Calculated properties

With PET-OMAD-S (machine-learned potential), we obtain for AlGaIn4As6 (P3m1) ((0001) in-plane biaxial strain of +2.4%, no out-of-plane cell relaxation) a strain energy per atom of 12.17 meV atom⁻¹ and a mean in-plane stress σ_∥ (positive = tensile) of 2.920 GPa.

With PET-MAD-S 1.6 (machine-learned potential), we obtain for LaMg2Te3F (P-6m2) ((0001) in-plane biaxial strain of +2.4%, no out-of-plane cell relaxation) a strain energy per atom of 13.40 meV atom⁻¹ and a mean in-plane stress σ_∥ (positive = tensile) of 3.326 GPa.